Computed values

1. PbSi7C8 (P3m1), -3% uniaxial strain along [0001], other dimensions held: GFN1-xTB (tight binding) computed band gap 1.49 eV